According to LDA, Mn2IrCo2PdGa2 in P-4m2, #115 (at 2 gigapascals) has a net magnetic moment μ of 1.1 μ_B/atom.
According to vdW-DF2, AlVO3 in C2/m (spins up-up-down) has a net magnetic moment μ of 0.1 μ_B/atom.
At the HSE level, H4CuO2F2 in C2/m shows a net magnetic moment μ of 0.1 μ_B/atom.
According to HSE, Fe14AlSn in Cmmm, #65 has a net magnetic moment μ of 2.5 μ_B/atom.
According to r²SCAN+SOC, Nb2RuIrO8 in Imm2, #44 (biaxially strained by +1.5% in the (001) plane, cell otherwise fixed) has a net magnetic moment μ of 0.1 μ_B/atom.
According to LDA, Li2GaMnSe4 in P2/m (spins alternating (001) planes) has a net magnetic moment μ of 0.0 μ_B/atom.
At the LDA level, MnFe2PdNi2 in P4mm, #99 shows a net magnetic moment μ of 1.8 μ_B/atom.
At the r²SCAN+D3(BJ) level, Cu2MoCl6 in R-3, #148 (ε_biax = +1.5% in the (0001) plane) shows a net magnetic moment μ of 0.2 μ_B/atom.